Compound; Symmetry; System; Theory; Remark; Specific surface energy [J/m²]
Ni2Ga; P63/mmc; (0001) surface, no spin; r²SCAN; perhaps lowered by a distortion; 1.76